{"formula": "YLuNi2Sb2", "sg": "P-4m2", "xc": "DFT-LDA", "excess enthalpy over a mechanical mixture of F-43m LuNiSb and F-43m YNiSb [meV per atom]": 2.774}